First-principles data

an O vacancy near the interface of amorphous Al2O3 on bixbyite In2O3(001), 0.1 Å into the bixbyite In2O3 from interface 2, at a site bonded to 1 Al + 2 In by TASK (remark: one site in one model; a metastable level in HSE06; the same calculation in HSE06 missed its lab check) → +2/+1 thermodynamic transition level with respect to the VBM of bixbyite In2O3 2.48 eV, +1/0 thermodynamic transition level with respect to the VBM of bixbyite In2O3 2.18 eV